TASK predicts that orthorhombic bismuth niobate [No. 36] has a hole mass (harmonic mean over directions) of 1.495 m_e.